Simulation summary

Cr2Mn2Fe2GeSi (P-4m2); DFT (r2SCAN); Cr 3d electron count per atom (filled states) 5.1; occupied Cr 3d band center relative to the Fermi level -2.50 eV; Mn 3d electron count per atom (filled states) 5.7; occupied Mn 3d band center relative to the Fermi level -2.86 eV; Fe 3d electron count per atom (filled states) 6.8; occupied Fe 3d band center relative to the Fermi level -2.87 eV
WNi8Ir2 (P-1); DFT (r2SCAN); W 5d electron count per atom (filled states) 5.0; occupied W 5d band center relative to the Fermi level -3.69 eV; Ni 3d electron count per atom (filled states) 8.8; occupied Ni 3d band center relative to the Fermi level -2.15 eV; Ir 5d electron count per atom (filled states) 8.0; occupied Ir 5d band center relative to the Fermi level -3.89 eV
La2ZnGe2 (C2/m); DFT (r2SCAN); La 5d electron count per atom (filled states) 2.2; occupied La 5d band center relative to the Fermi level -2.01 eV; La 4f electron count per atom (filled states) 0.1; occupied La 4f band center relative to the Fermi level -1.47 eV; Zn 3d electron count per atom (filled states) 9.9; occupied Zn 3d band center relative to the Fermi level -7.63 eV
Y6MgPd2 (Immm); DFT (r2SCAN); Y 4d electron count per atom (filled states) 2.1; occupied Y 4d band center relative to the Fermi level -1.31 eV; Pd 4d electron count per atom (filled states) 9.3; occupied Pd 4d band center relative to the Fermi level -3.68 eV
Hg2In2PaI6 (C2/m); r2SCAN+rVV10; Pa 5f electron count per atom (filled states) 1.8; Pa 5f-band center vs. VBM (occupied states) -0.85 eV; I 5p electron count per atom (filled states) 5.2; I 5p-band center vs. VBM (occupied states) -2.85 eV
Zr6In5Al (Immm); DFT (r2SCAN); Al 3p electron count per atom (filled states) 2.2; occupied Al 3p band center relative to the Fermi level -2.63 eV
RaMn2As2 (I4/mmm); r2SCAN+rVV10; Mn 3d electron count per atom (filled states) 5.5; Mn 3d-band center vs. VBM (occupied states) -3.05 eV; As 4s electron count per atom (filled states) 1.8; As 4s-band center vs. VBM (occupied states) -10.72 eV; As 4p electron count per atom (filled states) 4.6; As 4p-band center vs. VBM (occupied states) -2.67 eV
NbW2 (Fmmm); DFT (r2SCAN); Nb 4d electron count per atom (filled states) 4.3; occupied Nb 4d band center relative to the Fermi level -2.09 eV; W 5d electron count per atom (filled states) 4.9; occupied W 5d band center relative to the Fermi level -2.62 eV
M-type ytterbium tantalate; DFT (r2SCAN); O 2p electron count per atom (filled states) 4.9; O 2p-band center vs. VBM (occupied states) -2.61 eV
LaAg2Al2 (P4/nmm); DFT (r2SCAN); La 5d electron count per atom (filled states) 2.2; occupied La 5d band center relative to the Fermi level -1.91 eV; La 4f electron count per atom (filled states) 0.1; occupied La 4f band center relative to the Fermi level -1.56 eV; Ag 4d electron count per atom (filled states) 9.7; occupied Ag 4d band center relative to the Fermi level -5.44 eV
CuCrGeS4 (Imma); DFT (r2SCAN); Ge 4p electron count per atom (filled states) 2.1; S 3p electron count per atom (filled states) 4.6; S 3p-band center vs. VBM (occupied states) -3.57 eV
C26H36Br2N4O6 (P-1); r2SCAN+rVV10; N 2p electron count per atom (filled states) 3.7; N 2p-band center vs. VBM (occupied states) -4.88 eV; Br 4p electron count per atom (filled states) 5.0; Br 4p-band center vs. VBM (occupied states) -2.41 eV